ωB97X-D3(BJ) predicts that gaseous SbCl3(OMe2)⁻ (doublet, in loosely held pieces, anion of: trichloro(dimethyl ether)antimony) has a Hirshfeld charge on the Sb atom of 0.23 e, a least positive Hirshfeld charge on one Cl atom of -0.44 e, a most positive Hirshfeld charge on one Cl atom of -0.25 e, a Hirshfeld spin population on the Sb atom of 0.80, a lowest Hirshfeld spin population on one Cl atom of 0.05 and a highest Hirshfeld spin population on one Cl atom of 0.06.
ωB97X-D3(BJ) predicts that gaseous SbH2(NiPr2) (name: (diisopropylamido)dihydridoantimony) has a Hirshfeld charge on the Sb atom of 0.26 e, a least positive Hirshfeld charge on one lone H on the central Sb of -0.08 e, a most positive Hirshfeld charge on one lone H on the central Sb of -0.07 e and a Hirshfeld charge on the diisopropylamido ligand of -0.12 e.